With DFT-PBEsol, we obtain for Ca3AuSn2 (P4/mmm) a calculated VBM–CBM gap of 0.00 eV.
Calculations on AsOF (P21) with PET-OMat-S+D3(BJ) (machine-learned potential) (remark: without LO-TO splitting) yield a top zone-centre optical mode of 757 1/cm.
With MACE-MPA-0 (machine-learned potential), we obtain for Rb2Li2ThO4 (C2/m) (+1.5% isotropic strain within the (010) plane) an average volume per atom of 17.2 Å3/atom.
With rev-vdW-DF2, we obtain for InS (R-3m) a lowest q = 0 optical phonon frequency ν_opt (minus sign if imaginary) of 45.35 1/cm.
Calculations on FeIr2Rh (I-4m2) (under an applied pressure of 2 GPa) with DFT (LDA) (remark: doubtful) yield an average volume per atom of 12.8 Å3/atom.
With PET-OMAD-S (machine-learned potential), we obtain for HfS2 (Pbcn) a heat of formation of -1.50 eV atom⁻¹.
Calculations on W2IrPt (Pmmm) with WC yield an average volume per atom of 15.0 Å3/atom.
Calculations on ordered Sn0.5Si0.5As (I-42d) with PET-OMAD-S (machine-learned potential) (remark: without LO-TO splitting) yield a top zone-centre optical mode of 380 1/cm.
Calculations on ScZrRuAu (P4mm) with vdW-DF3-opt2 yield an average volume per atom of 18.1 Å3/atom.
With DFT-r2SCAN, we obtain for NaIrSe2 (R-3m) a directional harmonic mean hole mass ⟨1/m_h*⟩⁻¹ of 0.984 m₀.
Calculations on Nb3WMo4 (P4/mmm) with DFT-PBEsol yield a lowest q = 0 optical phonon frequency ν_opt (minus sign if imaginary) of 64.76 1/cm.
With DFT-PBEsol, we obtain for InHfZn (I4mm) an electron-phonon resistivity at 300 K of 22.4 μΩ-cm.